Simulation summary

Formula	Space group	Case	Theory	Lattice thermal conductivity along [001] at 300 K obtained by solving the BTE with r2SCAN force constants [W/m·K]
Cs₂CdGeTe₄	Fddd	temperature: 300	r2SCAN+rVV10	0.29
YSi₈O	R-3m	temperature: 300	r2SCAN meta-GGA	14.33
gamma-Zn₃(PO₄)₂	-	temperature: 300	r2SCAN meta-GGA	1.68
Cs₂ZnSn	Cmcm	temperature: 300	r2SCAN meta-GGA	0.57
Mg2Mo3O8	P63mc	temperature: 300	r2SCAN meta-GGA	12.16
HgAs₄	P2₁2₁2₁	temperature: 300	r2SCAN meta-GGA	0.64
CdIr₂Se₄	Fd-3m	temperature: 300	r2SCAN meta-GGA	15.24
NaTlGa2Te3	C2/m	temperature: 300	r2SCAN+rVV10	0.74
Sc2S3	Immm	temperature: 300	r2SCAN meta-GGA	11.26
Cu₂BeGeS₄	I-4	temperature: 300	r2SCAN meta-GGA	8.31
GaAl3N4	I-42m	temperature: 300	r2SCAN meta-GGA	103.93
Al6WO12	R-3	temperature: 300	r2SCAN meta-GGA	7.34
spinel MgCo₂O₄	-	temperature: 300	r2SCAN meta-GGA	64.19
Ag₂InGaTe₄	I-42m	temperature: 300	r2SCAN+rVV10	1.11
ZnBe2Te3	Imm2	temperature: 300	r2SCAN+rVV10	20.35
Mg2ZnN2	R-3m	temperature: 300, grain: 20	r2SCAN meta-GGA	45.45